Computed values

tetragonal Na2Sr2ZnHgBi2 [P-4m2], (1,1) superlattice / WC / volume: 29.1 Å³/atom
monoclinic niobium diphosphide [C2/m] / TM / volume: 15.7 Å³/atom
orthorhombic Fe4CoIr7 [Cmmm] / r²SCAN (remark: not the ground state; doubtful) / volume: 13.4 Å³/atom
SrNiCuGe [P63mc] / GGA-PBEsol / volume: 19.3 Å³/atom
monoclinic Cd2Ti4SiC [P2/m], (1,1) superlattice / DFT-LDA / volume: 16.0 Å³/atom
monoclinic HfTiN [P2/m] / GGA-PBEsol / volume: 13.6 Å³/atom
tetragonal Ti2CoAl2 [I4mm] / MACE-MPA-0 (machine-learned potential) / volume: 14.7 Å³/atom
rhombohedral Pd6AlIn [R-3m], (2,2) superlattice / GGA-PBEsol / volume: 15.0 Å³/atom